crystal & space group & functional & result & measured \\
\hline
chalcopyrite CuGaSe2 & I-42d & HSE06 & theoretical band gap 1.31 eV & band gap = 1.68 eV (bulk) \\
cubic TlSe & F-43m & PET-OMat-S (machine-learned potential) & energy relative to the I4/mcm structure 97.89 meV/atom & - \\